One impact of a neutral 50 eV Ar atom on Si(111) surface terminated by one H per top-layer Si, after replacement of 7.8 per nm² of the H by F (normal-incidence trajectory, lateral offset 1.72 Å from F (1.6 Å above top) and 1.72 Å from Si (at top), T = 0 K) was studied in r2SCAN+rVV10 on r2SCAN geometries (remark: not checked against measurements; the slab is thin for this impact; one trajectory, not a mean), where its lasting energy change (of the relaxed slab holding the Ar and whatever left it, at rest, over the untouched slab and the free projectile) equals 17.04 eV.